First-principles data

## an O vacancy near the interface of amorphous ZrO2 on amorphous Al2O3, 0.1 Å into the amorphous Al2O3 from interface 1
r²SCAN results
remark: one site in one model; one charge is only metastable; the glass itself may hold the carrier; the same calculation in HSE06 missed its lab check
transition level above valence band of amorphous ZrO2 (0/-1): 4.00 eV
transition level above valence band of amorphous ZrO2 (-1/-2): 4.51 eV